Computed values

r2SCAN+rVV10 predicts that Bi8Ni3La4 (P-4m2) has a La 5d PDOS at EF (states/eV/La atom) of 0.52, a La 4f PDOS at EF (states/eV/La atom) of 0.11, a Ni 3d PDOS at EF (states/eV/Ni atom) of 0.93, a Bi 6s PDOS at EF (states/eV/Bi atom) of 0.022 and a Bi 6p PDOS at EF (states/eV/Bi atom) of 0.44. r2SCAN predicts that RuNb5Ti2 (Pbam) has a Ti 3d PDOS at EF (states/eV/Ti atom) of 1.49, a Nb 4d PDOS at EF (states/eV/Nb atom) of 0.96 and a Ru 4d PDOS at EF (states/eV/Ru atom) of 0.38. r2SCAN predicts that Pt3Sr7 (Pnma) has a Sr 4d PDOS at EF (states/eV/Sr atom) of 0.44 and a Pt 5d PDOS at EF (states/eV/Pt atom) of 0.078. r2SCAN predicts that Mo2WNb (Fm-3m) has a Nb 4d PDOS at EF (states/eV/Nb atom) of 0.26, a W 5d PDOS at EF (states/eV/W atom) of 0.36 and a Mo 4d PDOS at EF (states/eV/Mo atom) of 0.50.